With r²SCAN+rVV10, we obtain for the reaction HfCl4 → HfCl3* + Cl* at a full inhibitor layer of trichloro(propyl)silane (bound by Si(nPr)Cl3 → SiC3H7Cl* + 2 Cl*; 1.3 per nm²), less one molecule per cell, on clean (0001) facet of Ru (1.57 nm² cell) (remark: an unconfirmed saddle; the inhibitors move aside, over an unknown barrier) a d(Hf–Cl) of the reacting pair at the TS of 3.11 Å, a d(Hf–Ru) of the reacting pair at the TS of 2.49 Å and a d(Cl–Ru) of the reacting pair at the TS of 2.77 Å.